Fe4Pt3Pd in #65, biaxially strained by +1% in the (010) plane by RPBE => density of states within about 0.2 eV of the Fermi level 0.665 states/eV per atom, spin polarisation near the Fermi level -46.38 %, largest spin moment on one atom 2.966 μB